Simulation summary

When the gas-phase dissociation MoCp2F → MoCp2 + F is calculated with ωB97M-V//ωB97X-D3(BJ) (remark: not checked against measurements), the bond dissociation energy (BDE) at 0 K is 4.48 eV.
When Al(CH₃CH(CH₂)CH₃)2Cl adsorbed on the Al-terminated Al₃Ti(110) surface is calculated with rev-vdW-DF2 (remark: some starts fell apart, so it may be short-lived), the shortest adsorbate-surface Al-Al bond length is 2.67 Å, the closest Al(ads)–Ti(surf) contact is 2.85 Å, the closest C(ads)–Al(surf) contact is 2.26 Å, the closest Cl(ads)–Al(surf) contact is 2.36 Å, the longest Al-C bond length in the adsorbate is 2.23 Å and the longest carbon-carbon bond length in the adsorbate is 1.54 Å.
We ran PBEsol ΔSCF on r²SCAN geometries on an N atom (bonded to 5 Ti at 2.00 to 2.15 Å; 2.1 Å from the defect's centre; 1.1 Å into the electrode from the electrode's outer plane that the polarization points towards) (the higher in binding energy of 2 such) at a Ti vacancy (in the electrode's outer plane that the polarization points towards) in a stack of orthorhombic Hf0.5Zr0.5O2 between TiN(111) electrodes with 5.6 more O per nm² (remark: atoms' shifts narrowly missed their lab check; one small model of the interface; the oxide has a head-to-head domain wall) and found that its N 1s chemical shift relative to the same atom in the absence of the defect is -0.65 eV, its initial-state part of the defect-induced N 1s BE shift (same atom, with vs. without the defect) is -0.56 eV and its final-state component of the N 1s CLS vs. the same atom in the defect-free cell is -0.09 eV.
When wurtzite AlN co-doped with Be (4.17% of cation sites) and Ge (4.17% of cation sites) (relaxed lattice parameters and positions (zero stress), one Al₄₄Be₂Ge₂N₄₈ SQS, no configurational averaging) is calculated with r²SCAN+rVV10 (remark: not checked against measurements), the lattice constant a is 3.095 Å and the cell length c is 4.963 Å.
We ran r²SCAN on an O atom (bonded to 3 Ga; 3.08 Å from the defect) at an O vacancy holding one H (charge +1; as H on metal; the missing O was bonded to 3 Ga; nearest metals Ga at 1.7 Å, Ga at 2.5 Å, Ga at 2.6 Å, Ga at 3.6 Å and Ga at 3.6 Å) in amorphous Ga2O3 (remark: not checked against measurements; a learned potential made the glass; includes a lasting rearrangement of the glass; without the cell's charged background, about 0.2 eV higher per unit of positive charge; with the core hole its sign may differ) and found that its initial-state O 1s core-level shift (CLS) from the mean O binding energy in the defect-free film is -0.21 eV and its ΔE_B(O 1s, initial state) with respect to the same site in the defect-free cell is -0.01 eV.
When a slab model of the monoclinic HfO₂ (011) surface (P21/c, free-standing, 8 cation layers) (2 O removed per 37 Å² of each surface, with 2 F added in place of each) is calculated with PBEsol on r²SCAN+rVV10 geometries (remark: not checked against measurements), the surface formation energy (mean of both faces, relative to the crystal and free HF and H2O at 0 K) is -0.40 J m⁻², the total energy referenced to the monoclinic (P21/c) bulk crystal and isolated HF and H₂O at T = 0 K is -115.7 meV per cation, the oxygen-to-fluorine substitution energy of the bare film per O replaced by 2 F (reactant HF, byproduct H₂O, negative if favorable) is -2.364 eV and the absolute vacuum-level difference between the two surfaces is 0.00 eV.
We ran r²SCAN+rVV10 on a free-standing (100) slab of tetragonal (P42/nmc) Hf₀.₅Zr₀.₅O₂ with 8 cation layers (indexed on a 3.6 × 3.6 × 5.2 Å cell, Hf and Zr in alternate planes, in-plane lattice relaxed, with areas as cut, bare) (remark: not checked against measurements; the film left that phase as it relaxed, and what it became depends on the search) and found that its cation layer 1–2 spacing (surface layer = 1, avg. of both sides) is 1.095 Å, its cation layer 2–3 spacing (surface layer = 1, avg. of both sides) is 2.603 Å, its cation layer 3–4 spacing (surface layer = 1, avg. of both sides) is 1.221 Å and its cation layer 4–5 spacing (surface layer = 1, avg. of both sides) is 2.534 Å.
We ran LAK on r²SCAN geometries on an O atom (bonded to 1 In and 2 Ga; to 1 In, 1 Ga and 1 Zn without the defect; 2.31 Å from the defect) at an O vacancy (charge +2; the missing O was bonded to 1 In and 2 Ga; nearest metals Ga at 2.2 Å, In at 2.6 Å, Ga at 3.0 Å, Zn at 3.4 Å and In at 3.5 Å) in a-In–Ga–Zn–O with cation ratio In:Ga:Zn = 1:3:2 (remark: such values missed their lab check; a learned potential made the glass; includes a lasting rearrangement of the glass) and found that its C_Q(¹⁷O) is 5.04 MHz.
When breakdown of CH₂NC already adsorbed on Co/Si-terminated CoSi(100) into CH₂* and CN* is calculated with optB88-vdW//rev-vdW-DF2 (remark: not checked against measurements), the ΔE_rxn (species adsorbed separately) is -0.01 eV.
We ran r²SCAN+rVV10//rev-vdW-DF2 on the surface reaction CCHC(ads) → CHC(ads) + C(ads) on oxygen-covered Rh(111) (13.9 O atoms/nm²) (simulation cell of 1.01 nm² in the surface plane) (remark: the same calculation in rev-vdW-DF2 missed its lab check on clean surfaces' barriers; the saddle has no imaginary mode on a rigid slab; the surface itself rearranges; the layer rearranges into a higher form than its reference, and a lower one may exist; the barrier may be too low, as DFT didn't follow the whole path; the slab's lower magnetic state isn't used) and found that its ΔE_a,app (covered − clean), with gas-phase reference states is 4.80 eV.
We ran ωB97M-V//ωB97X-D3(BJ) on gaseous IrI4 (name: iridium tetraiodide) (remark: a ground state's spin is unsure) and found that its energy of the optimised anion relative to the vertically formed anion is -0.48 eV.
We ran r²SCAN on an O atom (bonded to 1 In and 3 Zn; 3.15 Å from the defect) at interstitial H (charge -1; as H on metal; nearest metals Zn at 1.6 Å, In at 1.9 Å, Zn at 2.7 Å, Zn at 2.8 Å and Zn at 2.8 Å) in a-InZnO (In:Zn = 1:2) (remark: not checked against measurements; a learned potential made the glass; the structure isn't a minimum in HSE06; usually not the lowest form at this charge; without the cell's charged background, about 0.2 eV higher per unit of positive charge; with the core hole its sign may differ) and found that its initial-state O 1s core-level shift (CLS) from the mean O binding energy in the defect-free film is 0.37 eV and its ΔE_B(O 1s, initial state) with respect to the same site in the defect-free cell is -0.17 eV.
We ran ωB97M-V/SMD//B3LYP-D4 on the third transition state in the aqueous cleavage of the Al-O bond of Al(OH)2(H2O)-OSi(OH)3 (a cluster model of a silicate of Al) by H3PO4 (3 further explicit waters, etchant at 1 mol/L, a path on which the metal first binds the new group; at this point: 2 H transfers) and found that its Al-O WBO (bond to leaving group) is 0.40, its IAO charge on the central Al atom is 1.51 e and its IAO-derived partial atomic charge on the O being displaced is -0.98 e.
We ran rev-vdW-DF2 on Ni(acac)2 adsorbed on Ni/Si-terminated NiSi(111) precovered with 2.6 Si per nm² (1.54 nm² cell, acac: acetylacetonate) and found that its shortest adsorbate-surface Ni-Ni bond length is 2.53 Å, its closest O(ads)–Si(surf) contact is 1.74 Å, its closest C(ads)–Si(surf) contact is 1.98 Å, its longest carbon-carbon bond length in the adsorbate is 1.52 Å, its longest Ni-O bond length in the adsorbate is 2.15 Å and its longest C-O bond length in the adsorbate is 1.48 Å.
We ran HSE06 on r²SCAN geometries on a Zn atom (bonded to 4 O; 3.50 Å from the defect) at an O vacancy holding one H (charge -1; as H on metal; the missing O was bonded to 2 In and 2 Zn; nearest metals In at 1.6 Å, In at 1.9 Å, In at 2.5 Å, Zn at 2.5 Å and Zn at 2.8 Å) in a-In–Ga–Zn–O with cation ratio In:Ga:Zn = 5:1:6 (remark: such values missed their lab check; a learned potential made the glass; it may ionize in a larger cell; metals trap two of the electrons, and in HSE06 such forms are almost never as stable as charge +1; includes a lasting rearrangement of the glass; the sign means little, as η is near 1) and found that its ⁶⁷Zn quadrupole coupling C_Q (eQV_zz/h) is 10.8 MHz.
We ran scalar-relativistic r²SCAN on an isolated pair of neutral Ag and W atoms (lowest electronic state found, classical scattering by the repulsive part of the potential, W striking Ag at rest, by laboratory energy) (remark: not checked against measurements) and found that its elastic stopping cross section at 270 eV is 648 eV Å², its elastic stopping cross section at 811 eV is 1280 eV Å², its elastic stopping cross section at 2704 eV is 2510 eV Å² and its elastic stopping cross section at 8113 eV is 4270 eV Å².
We ran r²SCAN+rVV10 on the reaction Si-OH + NH3 → Si-NH2 + H2O of one molecule with one Si-OH bond in OH-containing amorphous SiO₂ (OH/Si molar ratio 1/6, cell composition Si₃₆O₇₅H₆) (one representative site: d(Si–O) = 1.61 Å, ∠Si–O–H = 123°, attacked Si neighbors 4 O, leaving O neighbors 1 H + 1 Si) (remark: this method missed its lab check on reaction energies; the glass is a bond-switching model) and found that its reaction energy (relative to the gas-phase molecule and pristine glass, by-product in the gas phase, negative if exothermic) is 0.48 eV.
When one impact of a neutral 4 eV Xe atom on bare Pt(111) (incident at 45° from the normal, on a line that passes 0.97 Å from Pt at the top and 1.34 Å from Pt at the top, slab at 0 K, depths below the host's highest atom, negative above it) is calculated with r²SCAN molecular dynamics (remark: one trajectory, not a mean), the ΔE_pot at 1.3 fs is -0.06 eV, the ΔE_pot at 27.2 fs is -0.10 eV, the ΔE_pot at 53.6 fs is -0.13 eV, the ΔE_pot at 80.1 fs is -0.05 eV, the ΔE_pot at 107.2 fs is 0.44 eV and the ΔE_pot at 136.8 fs is 1.24 eV.
When a free-standing (111) film of 5 cation layers cut from polar orthorhombic (Pca21) ZrO2 (polar axis c, with 1 × (F⁻ added on the positive face and H⁺ added on the negative face) per 46 Å² cell) is calculated with r²SCAN+rVV10 (remark: not checked against measurements), the bulk-normalized polar displacement at the slab center (component along the bulk polarization) is 102 %, the magnitude of the in-plane relative cation–anion displacement in the middle of the slab is 0.234 Å and the mid-slab polar offset of cations from anions in the direction of the positive surface is 0.181 Å.
We ran DD-PBE0 on HSE06 geometries on a Ga-on-Si substitution (GaSi) in beta-Si₃N₄ (charge 0, spin 1/2, about Cs symmetry, nucleus: Si with 4 N at 1.73 to 1.74 Å, 3.35 Å from the atom with the most spin, mean of 4 alike) (remark: the isotropic part lacks core polarization) and found that its ²⁹Si a_iso is 4.39 MHz and its axial spin-dipolar term b of the ²⁹Si A-tensor (A∥ = a_iso + 2b) is -0.50 MHz.
When tetragonal (P42/nmc) ZrO2 with Sn on 3.12% of the cation sites and uncompensated vacancies on 1.56% of the O sites (stress-free, one quasi-random Zr31SnO63 cell) is calculated with GGA-PBEsol (remark: not checked against measurements), the mean high-frequency relative permittivity is 5.68.
We ran rev-vdW-DF2//r²SCAN+rVV10 on Mo(CO)₆ on the bare (101) surface of anatase TiO₂ (undissociated, 0.86 molecules/nm²) (remark: not checked against measurements) and found that its E_slab+ads − E_slab − E_ads,free is -0.60 eV.
We ran r²SCAN on ruthenium at the coincidence-lattice interface of copper (111) with the (0001) face of β-phase Si₃N₄ (most stable site, solute coverage 1 atom per 0.50 nm², 9:1 coincidence cell, 0° rotation, Si₃N₄ strained -0.3% and -0.3%) (remark: an idealized interface, with no sites tried inside the Si3N4) and found that its distance between the ruthenium solute and its closest nitrogen neighbor is 2.05 Å, its distance between the ruthenium solute and its closest silicon neighbor is 2.43 Å, its distance between the ruthenium solute and its closest copper neighbor is 2.47 Å, its net Bader charge of the Ru solute is -0.13 e, its Hirshfeld-projected local moment on the Ru impurity atom is 0.00 Bohr magnetons and its Voronoi atomic volume of segregated Ru is 12.6 Å^3.
When an isolated system of one neutral manganese atom and one neutral tungsten atom (lowest-lying state found, measured from the free-atom dissociation limit) is calculated with scalar-relativistic PBE0 (remark: not checked against measurements; lacks spin-orbit coupling, which matters here), the interaction potential at an internuclear distance of 1 Å is 122.4 eV, the interaction potential at an internuclear distance of 1.1 Å is 70.90 eV, the interaction potential at an internuclear distance of 1.2 Å is 40.53 eV, the interaction potential at an internuclear distance of 1.3 Å is 22.53 eV, the interaction potential at an internuclear distance of 1.4 Å is 12.19 eV and the interaction potential at an internuclear distance of 1.5 Å is 6.477 eV.
When a threefold-coordinated Si atom (Si_3≡Si•) near the interface of Al-doped HfO₂/SiO₂ on Si(001) (0.7 Å deep in Si, interface 1, top SiO₂/Si(001) interface) is calculated with HSE (remark: one site in one model), the net magnetic moment (spin only) in charge state -1 is 0.00 Bohr magnetons, the distance from the Si atom to its nearest bonded neighbour, Si, charge state -1 is 2.354 Å and the q_IAO(Si), charge state -1 is -0.33 e.
When an O atom (bonded to 2 In and 1 Zn; 3.92 Å from the defect) at an O vacancy holding one H (charge -1; as H on metal; the missing O was bonded to 2 In and 1 Zn; nearest metals Ga at 1.1 Å, Zn at 1.8 Å, Zn at 2.0 Å, In at 3.3 Å and Zn at 3.4 Å) in amorphous In-Ga-Zn oxide (In:Ga:Zn = 3:1:1) is calculated with HSE06 on r²SCAN geometries (remark: such values missed their lab check; a learned potential made the glass; it may ionize in a larger cell; metals trap two of the electrons, and in HSE06 such forms are almost never as stable as charge +1), the C_Q(¹⁷O) is 5.10 MHz.
We ran ωB97M-V//ωB97X-D3(BJ) on the gas-phase dissociative ionization e⁻ + CHF2OCH3 → CHF2 + OCH3⁺ (rearranged) + 2 e⁻ (parent molecule: difluoromethyl methyl ether) and found that its 0 K thermochemical limit for the reaction is 11.45 eV.
We ran r²SCAN on an O atom (bonded to 1 In and 2 Zn; to 1 In and 4 Zn without the defect; 2.96 Å from the defect) at an O vacancy (charge +2; the missing O was bonded to 2 In, 1 Ga and 1 Zn; nearest metals In at 2.1 Å, In at 2.3 Å, Ga at 2.4 Å, Zn at 2.9 Å and Ga at 3.3 Å) in a-In–Ga–Zn–O with cation ratio In:Ga:Zn = 3:1:2 (remark: such values missed their lab check; a learned potential made the glass; includes a lasting rearrangement of the glass) and found that its C_Q(¹⁷O) is 2.87 MHz and its asymmetry parameter η of the electric field gradient tensor is 0.67.
When a Cl atom (in Cl4Si2; bonded to Si; one of 2 alike) of reacted Si2Cl6 (split into Cl4Si2 (on O and Ru) and 2 × Cl (on Ru)) on 0.25 ML O(hcp)/Ru(0001)-(2×2) (at a coverage of 0.99/nm²) is calculated with r²SCAN on r²SCAN+rVV10 geometries (remark: other products may be lower), the net Bader charge of the chlorine atom in the ground state is -0.73 e, the Bader charge on core-ionised Cl, counting the hole's positive charge is -0.05 e, the core-hole-induced increase in the adsorbate's Bader electron count (overestimates CT) is 0.78 and the full span of initial-state Cl 2p3/2 XPS shifts within the set of like atoms (highest − lowest) is 0.32 eV.
When the dissociation of TiF₄* into TiF₃* and F* on the Si-terminated C54 TiSi₂(111) surface precovered with 17.6 Ti atoms/nm² (simulation cell of 1.36 nm² in the surface plane) is calculated with optB88-vdW//rev-vdW-DF2 (remark: the same calculation in rev-vdW-DF2 missed its lab check on clean surfaces' barriers; the program warned about an electronic state; the saddle has no imaginary mode on a rigid slab), the E_a from the adsorbed reactant is 0.10 eV.
We ran transition-state theory on rev-vdW-DF2//r²SCAN+rVV10 on AsH3 adsorbed on NH₂/OH/NH-terminated amorphous Si₂N₂O (1.7, 3.4 and 3.4 groups/nm², respectively) (lateral cell area: 1.18 nm²) (remark: not checked against measurements; one patch of a glass that a learned potential made; the slab has a lower form) and found that its log10 of the molecular desorption rate constant in s⁻¹ at 150 °C is 12.9.
We ran optB88-vdW//rev-vdW-DF2 on CH₃CCH* dissociation to CH₃CC* + H* on Si-terminated IrSi(011) (cell axes ordered b < a < c) (remark: the same calculation in rev-vdW-DF2 missed its lab check) and found that its E_a from the adsorbed reactant is 1.31 eV and its saddle-point energy with respect to the gaseous reactant is -0.67 eV.